Ca2CuO3 in Immm (-2% biaxial strain in the (100) plane) was studied in DFT-r2SCAN, where its DOS within ~0.2 eV of EF equals 0.111 states/eV per atom, its elastic strain energy equals 12.26 meV/atom and its mean in-plane stress (negative in compression) equals -8.203 GPa.

tetragonal CrCu₂ScN in P4/mmm, #123 was studied in DFT-r2SCAN (remark: doubtful), where its elastic Debye temperature θD equals 365.1 K.